Computed values

ScAl (Pm-3m), free-standing 1.18 nm thick (100) film, 7 atomic layers, both faces Al-terminated, 300 K, current along [010] by PBEsol on rescaled r²SCAN geometries (remark: not checked against measurements) => conductance per unit width in the ballistic limit 5.48 G₀/nm, Sharvin conductance per unit area 0.362 ×10¹⁵ S/m², specific ballistic conductance (G/A) divided by its bulk value 0.974, conductivity normalised by its bulk value at the same constant τ 1.08
TaC (Fm-3m), free-standing 1.93 nm thick (111) film, 15 atomic layers, both faces Ta-terminated, 300 K, current along [10-1] by PBEsol + non-self-consistent spin-orbit coupling on rescaled r²SCAN geometries (remark: not checked against measurements) => ballistic-limit G/W (chemical potential shift Δμ = -0.2 eV) 13.9 G₀/nm, ballistic-limit G/W (chemical potential shift Δμ = -0.1 eV) 14.4 G₀/nm, ballistic-limit G/W (chemical potential shift Δμ = +0.1 eV) 12.5 G₀/nm, ballistic-limit G/W (chemical potential shift Δμ = +0.2 eV) 13.4 G₀/nm
MoSi2 (I4/mmm), free-standing 2.94 nm thick (110) film, 13 atomic layers, with 5.6 N atoms/nm² adsorbed in an ordered layer on the top face, 300 K, current along [1-1-1] by DFT-r2SCAN (remark: not checked against measurements) => conductance per unit width in the ballistic limit 6.71 G₀/nm, Sharvin conductance per unit area 0.177 ×10¹⁵ S/m², specific ballistic conductance (G/A) divided by its bulk value 1.31, conductivity normalised by its bulk value at the same constant τ 0.875, ballistic conductance normalized to the clean-film value in the same crystallographic direction 0.831
Pt$_{2}$Si (I4/mmm, tetragonal), freestanding (112) thin film (t = 1.43 nm), 7 atomic layers, 300 K, current along [11-1] by PBEsol + non-self-consistent spin-orbit coupling on rescaled r²SCAN geometries (remark: not checked against measurements) => ballistic-limit G/W (chemical potential shift Δμ = -0.2 eV) 8.76 G₀/nm, ballistic-limit G/W (chemical potential shift Δμ = -0.1 eV) 9.06 G₀/nm, ballistic-limit G/W (chemical potential shift Δμ = +0.1 eV) 10.3 G₀/nm, ballistic-limit G/W (chemical potential shift Δμ = +0.2 eV) 9.23 G₀/nm
AsNb (I4$_{1}$md, tetragonal), freestanding (100) thin film (t = 1.73 nm), 10 atomic layers, 300 K, current along [001] by DFT-r2SCAN (remark: not checked against measurements; magnetic here, unlike the bulk, perhaps spuriously; functionals differ widely on its moments) => ballistic-limit G/W (chemical potential shift Δμ = -0.2 eV) 2.86 G₀/nm, ballistic-limit G/W (chemical potential shift Δμ = -0.1 eV) 2.22 G₀/nm, ballistic-limit G/W (chemical potential shift Δμ = +0.1 eV) 2.31 G₀/nm, ballistic-limit G/W (chemical potential shift Δμ = +0.2 eV) 2.62 G₀/nm